Calculated properties

[DFT (r2SCAN)] stack of monoclinic HfO2(010) between Mo(110) electrodes, the stack's interface 1 (remark: one small model of the interface; the same calculation in HSE06 failed its lab check on electron barriers): EF − E_VBM of the oxide = 3.47 eV
[DFT (r2SCAN)] a stack of monoclinic HfO2(001) between TiN(111) electrodes, interface 1 (remark: one small model of the interface; the same calculation in HSE06 failed its lab check on electron barriers): EF − E_VBM of the oxide = 4.09 eV
[DFT (PBEsol)] a stack of monoclinic ZrO2(010) between TiN(001) electrodes with 5.5 more O per nm², interface 2 (remark: one small model of the interface; the same calculation in HSE06 failed its lab check on electron barriers): EF − E_VBM of the oxide = 2.29 eV
[DFT (r2SCAN)] stack of monoclinic HfO2(001) between TaC(001) electrodes, the stack's interface 1 (remark: one small model of the interface; the same calculation in HSE06 failed its lab check on electron barriers): EF − E_VBM of the oxide = 4.01 eV
[LAK] stack of monoclinic HfO2(001) between TaN(001) electrodes, the stack's interface 1 (remark: one small model of the interface; the same calculation in HSE06 failed its lab check on electron barriers): EF − E_VBM of the oxide = 4.11 eV
[DFT (r2SCAN)] TiN/a-Al2O3/TiN metal–insulator–metal (MIM) stack with (001) electrode faces, the stack's interface 1 (remark: one small model of the interface; the same calculation in HSE06 failed its lab check on electron barriers): EF − E_VBM of the oxide = 4.07 eV